DFT results

Formula; Case; Functional; Remark; Result
freestanding ZrO₂ membrane with (111) faces and 10 cation layers, derived from the polar oIII polymorph (Pca2_1); 4 adsorbed H₂O per face in a 46 Å² cell, negative face given 1 H⁺ taken from the positive face, polar direction c; r2SCAN+rVV10; not checked against measurements; "cation interlayer relaxation Δd_1,2 vs. bulk (counted from the P+ surface) -0.6 %; cation interlayer relaxation Δd_2,3 vs. bulk (counted from the P+ surface) -0.3 %; cation interlayer relaxation Δd_3,4 vs. bulk (counted from the P+ surface) -0.1 %; cation interlayer relaxation Δd_4,5 vs. bulk (counted from the P+ surface) 0.0 %; cation interlayer relaxation Δd_5,6 vs. bulk (counted from the P+ surface) 0.0 %; cation interlayer relaxation Δd_6,7 vs. bulk (counted from the P+ surface) 0.0 %"
freestanding Hf₀.₅Zr₀.₅O₂ membrane with (101) faces and 8 cation layers, derived from the polar oIII polymorph (Pca2_1); polar axis along c, alternating Hf and Zr planes, 2 H₂O adsorbed per 37 Å² surface cell on each side; r2SCAN+rVV10; "not checked against measurements; it may have no barrier to the lower form; only metastable"; "cation interlayer relaxation Δd_1,2 vs. bulk (counted from the P+ surface) -14.8 %; cation interlayer relaxation Δd_2,3 vs. bulk (counted from the P+ surface) 5.0 %; cation interlayer relaxation Δd_3,4 vs. bulk (counted from the P+ surface) -0.9 %; cation interlayer relaxation Δd_4,5 vs. bulk (counted from the P+ surface) 1.6 %; cation interlayer relaxation Δd_5,6 vs. bulk (counted from the P+ surface) 0.9 %; cation interlayer relaxation Δd_6,7 vs. bulk (counted from the P+ surface) 1.5 %"
freestanding (111)-oriented film of R3-phase HfO₂ (5 cation layers thick); indexed on a 5.1 × 5.1 × 5.1 Å cell, at +1.5% biaxial strain, bare, faces named by its polarization as cut; r2SCAN+rVV10; "this method missed its lab check; the film left that phase as it relaxed, and what it became depends on the search"; "cation interlayer relaxation Δd_1,2 vs. bulk (counted from the P+ surface) -1.6 %; cation interlayer relaxation Δd_2,3 vs. bulk (counted from the P+ surface) -1.2 %; cation interlayer relaxation Δd_3,4 vs. bulk (counted from the P+ surface) -1.2 %; cation interlayer relaxation Δd_4,5 vs. bulk (counted from the P+ surface) -1.6 %"